First-principles data

Formula  Space group  Case  Theory  Result
V3Mn2Fe  P4/mmm  Ni substituting for Mn, 1 in 8  PBEsol+DMFT  largest lasting moment of a d shell in the paramagnet 0.905 μB; largest instantaneous moment of a d shell 2.030 μB
monoclinic Ta4GeS7  No. 8  dopants close together  rVV10  density of states within about 0.4 eV of the Fermi level 0.604 states/eV per atom; interaction energy of the pair (negative for attraction) -1.227 eV
trigonal MgBeZnTe3 (11-20) surface  No. 156  10.6-Å-thick slab  MS0  ionization potential 5.59 eV
PdNb2S2Se4  C2/m  neutral S-on-Se antisite (next to 2 Nb and 1 Pd), 27-atom cell  r2SCAN  density of states within about 0.4 eV of the Fermi level 0.171 states/eV per atom